Simulation summary

r2SCAN run on amorphous InGaZnO4 (cooled at 3 K/ps), O atom (bonded to 1 In and 2 Ga; 2.83 Å from the defect) at interstitial H (charge -1; as H on metal; nearest metals Zn at 1.5 Å, Ga at 2.5 Å, Ga at 2.7 Å, In at 2.9 Å and Ga at 3.0 Å) (remark: not checked against measurements; a learned potential made the glass; usually not the lowest form at this charge; includes a lasting rearrangement of the glass; without the cell's charged background, about 0.2 eV higher per unit of positive charge; with the core hole its sign may differ) finished: O 1s XPS binding energy shift (initial-state approximation) referenced to the mean of all O sites in the defect-free film = 0.24 eV, initial-state ΔBE(O 1s) vs. the same atom without the defect = 0.11 eV